First-principles data

[CCSD(T)//ωB97X-D3(BJ)] the gas-phase dissociation WH3 → WH2 + H (remark: not checked against measurements): bond dissociation energy at 0 K = 2.87 eV
[B2GP-PLYP-D3(BJ)//ωB97X-D3(BJ)] gas-phase dissociation 4-FC6H4NH2 → C6H4F (SMILES Fc1cc[c]cc1) + NH2, parent molecule: 4-fluoroaniline (remark: not checked against measurements): bond dissociation energy at 0 K = 4.41 eV
[B2GP-PLYP-D3(BJ)//ωB97X-D3(BJ)] gas-phase Mg(O2CH)2 fragmentation yielding Mg(O2CH) and O2CH (remark: not checked against measurements): bond dissociation energy at 0 K = 5.75 eV
[r2SCAN-D4//ωB97X-D3(BJ)] unimolecular decomposition of SbH2Cl(g) to SbHCl(g) and H(g) (remark: not checked against measurements): bond dissociation energy at 0 K = 2.62 eV
[PBE0-D3(BJ)//ωB97X-D3(BJ)] gas-phase dissociation RhCp(chd) → RhCp + chd, chd: 1,3-cyclohexadiene (remark: not checked against measurements): bond dissociation energy at 0 K = 3.34 eV
[B2GP-PLYP-D3(BJ)//ωB97X-D3(BJ)] gas-phase BCl(NH3) fragmentation yielding BCl and NH3 (remark: not checked against measurements): bond dissociation energy at 0 K = 0.22 eV
[CCSD(T)//ωB97X-D3(BJ)] unimolecular decomposition of RuH2Cl(g) to RuHCl(g) and H(g) (remark: not checked against measurements; a species has a lower, rearranged form; a ground state's spin is unsure): bond dissociation energy at 0 K = 2.49 eV
[PBE0-D3(BJ)//ωB97X-D3(BJ)] gas-phase dissociation TiF2(NMe2) → TiF2 + NMe2 (remark: not checked against measurements): bond dissociation energy at 0 K = 3.58 eV
[r2SCAN-D4//ωB97X-D3(BJ)] gas-phase dissociation Zn(EtCp) → Zn + EtCp (remark: not checked against measurements): bond dissociation energy at 0 K = 0.66 eV
[r2SCAN-D4//ωB97X-D3(BJ)] unimolecular decomposition of RuClBr2(g) to RuClBr(g) and Br(g) (remark: not checked against measurements): bond dissociation energy at 0 K = 2.37 eV
[PBE0-D3(BJ)//ωB97X-D3(BJ)] gas-phase dissociation SiMe2F → SiMeF + CH3 (remark: not checked against measurements): bond dissociation energy at 0 K = 2.50 eV
[CCSD(T)//ωB97X-D3(BJ)] gas-phase diatomic SH dissociating to S + H (remark: not checked against measurements): bond dissociation energy at 0 K = 3.59 eV